Calculated properties

Ga3AlP4 in P-43m, Ca on Ga's site, an ordered alloy; DFT-HSE06 (remark: not checked against measurements); transition level above valence band (0/-1) 0.27 eV; transition level below conduction band (0/-1) 2.02 eV
interstitial H inside the layer in free-standing monolayer 1T-HfSe2; rev-vdW-DF2 (remark: a shallow level, mostly set by the cell's size; depends on the cell's size; the same atoms are lower as another defect; such values missed their lab check); transition level above valence band (0/-1) 0.17 eV; transition level below conduction band (0/-1) 0.40 eV; transition level relative to the vacuum level (0/-1) -5.52 eV
Nb_Mo in free-standing monolayer Janus 2H-MoSSe; dielectric-dependent range-separated hybrid r2SCAN (remark: a charge is only barely stable; such values missed their lab check); transition level above valence band (+1/0) 0.13 eV; transition level below conduction band (+1/0) 2.46 eV; transition level relative to the vacuum level (+1/0) -6.21 eV
zircon (ZrSiO4), C-for-Zr substitution; DFT-HSE06 (remark: the host's gap may be too narrow); transition level above valence band (0/-1) 4.01 eV; transition level below conduction band (0/-1) 2.45 eV; transition level above valence band (-1/-2) 4.72 eV; transition level below conduction band (-1/-2) 1.73 eV; transition level above valence band (-2/-3) 5.58 eV; transition level below conduction band (-2/-3) 0.88 eV
diamond (carbon), substitutional In dopant, total spin moment of 1 μB in the 0 charge state and 0 μB in the -1 charge state; DFT-HSE06; transition level above valence band (0/-1) 1.62 eV; transition level below conduction band (0/-1) 3.67 eV
cubic yttrium oxide in Ia-3, no. 206, O self-interstitial, net magnetization 0 μB (q = 0), 1 μB (q = -1), metastable geometry for q = 0; DFT-HSE06 (remark: one charge is never the lowest (negative U)); transition level above valence band (0/-1) 2.36 eV; transition level below conduction band (0/-1) 3.30 eV
argutite (germanium dioxide), O vacancy defect, total spin moment of 0 μB in the +2 charge state and 1 μB in the +1 charge state; HISS (remark: one charge is never the lowest (negative U); this method missed its lab check); transition level above valence band (+2/+1) 3.63 eV; transition level below conduction band (+2/+1) 1.41 eV
ZB gallium arsenide, N–Ga complex (N_As–Ga_As), lowest formation energy configuration for each q; DFT-HSE06; transition level above valence band (-1/-2) 0.81 eV; pressure coefficient of the transition level's height above the valence band (-1/-2) 14 meV/GPa; pressure coefficient of the transition level's depth below the conduction band (-1/-2) 104 meV/GPa
BN in F-43m, Mn on B's site, net spin 3 μB at charge +1 and 4 μB at charge 0, in a metastable form at charge +1; DFT-r2SCAN (remark: this method missed its lab check); transition level above valence band (+1/0) 1.44 eV; transition level below conduction band (+1/0) 3.55 eV
an adatom of Sn on free-standing monolayer 1T-PtSe2; rev-vdW-DF2 (remark: such values missed their lab check); transition level above valence band (0/-1) 1.46 eV; transition level below conduction band (0/-1) -0.16 eV; transition level relative to the vacuum level (0/-1) -4.40 eV
zinc-blende gallium phosphide, vacancy–Te complex (Vac_P–Te_P), lowest formation energy configuration for each q; DFT-HSE06 (remark: not checked against measurements); transition level above valence band (+2/0) 0.83 eV; pressure coefficient of the transition level's height above the valence band (+2/0) -53 meV/GPa; pressure coefficient of the transition level's depth below the conduction band (+2/0) 33 meV/GPa
w-aluminum nitride, K-for-Al substitution, total spin moment of 0 μB in the 0 charge state and 1 μB in the -1 charge state; HISS (remark: the spin is unsure; may be a broken-symmetry spin state; this method missed its lab check); transition level above valence band (0/-1) 2.16 eV; transition level below conduction band (0/-1) 4.46 eV